Compound & Space group & Case & Theory & Remark & Cell volume per atom [Å³ per atom] \\
\hline
TaNiPt & C2/m & +3% (001) biaxial strain & r2SCAN & - & 15.2 \\
Ti$_{3}$VMo$_{4}$Pd$_{4}$ & Pmm2 & - & r2SCAN & - & 15.2 \\
ZrTi$_{6}$C$_{2}$N$_{5}$ & Cm & under uniaxial strain of -2% in the [010] direction & r2SCAN & - & 10.0 \\
HfCr$_{2}$N & Cm & - & r2SCAN & doubtful & 13.5 \\